ordered Hg0.5Zn0.5S0.75Se0.25 in Cm was studied in HSE06, where its theoretical max. energy gap near E_F equals 1.389 eV and its theoretical ε(lowest unoccupied) − ε(highest occupied) equals 1.389 eV. A Hf atom occupying a Sn lattice site in strontium orthostannate (Sr2SnO4) in Cmce (1 in 4) was studied in vdW-DF2 (remark: doubtful: it includes the strain energy of another functional's geometry), where its energy of substitution equals -6.72 eV. Within HSE06, tetragonal tungsten trioxide in P4/ncc is found to have a theoretical max. energy gap near E_F of 2.005 eV and a theoretical ε(lowest unoccupied) − ε(highest occupied) of 2.005 eV. In the lab, WO3 (P21/c) shows a band gap of 2.7 eV. Within MS-B86bl, ScIrCoB2 in I-4m2 is found to have an average DOS within approximately ±0.4 eV of the Fermi level of 0.443 states/eV per atom. IrAsSe in P213 was studied in HLE16, where its median ħω of optical transitions equals 3.095 eV. The (100) surface plane of ordered Sn0.5Ge0.5O2 in I41md (9.8 Å film) was studied in optB88-vdW, where its surface formation energy equals 1.14 J/m2. ordered CaMg5Al1.5Ga0.5 in C2 was studied in PET-OMat-S (machine-learned potential), where its bulk modulus equals 32 GPa. Y2GeSb in Cmcm was studied in PET-OMAD-S (machine-learned potential) (remark: without LO-TO splitting), where its maximum zone-center phonon frequency (no LO-TO splitting) equals 201 cm⁻¹. The (100) surface plane of CuGa2AsTe2 in I-4m2 (10.4 Å film) was studied in HSE06, where its E_vac − E_CBM equals 3.90 eV. The (010) surface plane of K3LaF6 in C2/m (13.3 Å film) was studied in HISS+SOC, where its ionization energy equals 9.47 eV. O substituting for N (site 1 of 5) in Ga3Al3N5P in Cm (1 in 15) was studied in MACE-MPA-0 (machine-learned potential), where its energy of substitution equals -1.56 eV. Mg7ReP4N12 in P1 (middle pair) was studied in HSE06 (remark: doubtful: two programs disagree under PBEsol), where its binding energy E_b of the defect pair (negative for attraction) equals -2.126 eV.